Computed values

HISS predicts that RbCl2 (space group I4/mmm, no. 139) (ε_biax = +3% in the (110) plane, all other strains zero) (remark: doubtful) has a directional harmonic mean hole mass ⟨1/m_h*⟩⁻¹ of 1.898 m₀.
DFT-PBEsol gives KLiCdSe2 (space group C2/m) a directional harmonic mean hole mass ⟨1/m_h*⟩⁻¹ of 0.555 m₀.